First-principles data

With r2SCAN+rVV10, we obtain for PbCN<sub>2</sub> (Pnma) a density of 6.60 g/cc, an energy above the convex hull of competing phases of 54 meV atom⁻¹ and an E<sub>coh</sub> of 5.06 eV atom⁻¹. Measurements on it find a density of 6.6 g/cm³ (293 K).
Calculations on the (105) surface of CaSc4Au5 (P4/mmm) with DFT (r2SCAN) yield a surface formation energy of 1.1 J m-2.